DFT results

Q: What does MACE-MPA-0 (machine-learned potential) give for CoPdTi4 in P4/mmm?
A: The stiffness matrix element C44 is 67.44 GPa, the Poisson's ratio (Hill) is 0.367, the longitudinal wave velocity of the polycrystalline aggregate is 5.824 km/s, the polycrystalline transverse sound velocity is 2.669 km/s and the Debye characteristic temperature from elastic data is 361.2 K.

Q: What does vdW-DF-C09 give for CrPd2Zn6 in C2/m?
A: The D(E) averaged from about 0.2 eV below to about 0.2 eV above E_F is 0.372 states/eV per atom, the spin polarization around the Fermi energy is 16.30 % and the maximum site-projected spin moment is 3.453 μ_B.

Q: What does HSE give for Ag2C2O6Zn in P-3?
A: The calculated minimum direct band gap is 4.303 eV.

Task: estimate the r²SCAN result for BrCl2Li2Rb in Immm (+1.6% uniaxial strain along [010]) (remark: doubtful).
Answer: harmonic mean of the directional hole effective masses 1.537 m₀

Task: estimate the TASK result for As3PRu2 in Pm (+1.2% biaxial strain in the (001) plane).
Answer: calculated minimum direct band gap 1.004 eV

Task: estimate the PET-OMAD-S (machine-learned potential) result for Cu2KRb3Sb2 in Pm (-3.6% uniaxial strain along [100]).
Answer: E(ε) − E(0) 1.499 meV atom⁻¹ and applied uniaxial stress (σ > 0 for tension) -0.360 GPa

Task: estimate the MS-PBEl result for Pb5S5SeSn in Pm (+2% uniaxial strain along [100]).
Answer: mean atomic volume 27.5 A^3/atom

Task: estimate the r²SCAN result for CeNiSi in P63/mmc.
Answer: ΔH_f -0.75 eV atom⁻¹

Q: What does r²SCAN give for α-O5V2 (+3% shear strain between [001] and [010])?
A: The harmonic mean of the directional hole effective masses is 2.530 m₀, the E(ε) − E(0) is 1.415 meV atom⁻¹ and the shear component of the stress tensor is 1.201 GPa.

Task: estimate the GGA-PBEsol result for KMgBi in P4/nmm (remark: without LO-TO splitting).
Answer: highest-frequency Γ mode without LO–TO splitting 249 1/cm

Task: estimate the r²SCAN result for CoMoTi2 in Fm-3m.
Answer: mean atomic volume 14.2 A^3/atom

Task: estimate the GGA-PBEsol result for Ga2RuSc3Zn3 in P-62m.
Answer: mean atomic volume 16.9 A^3/atom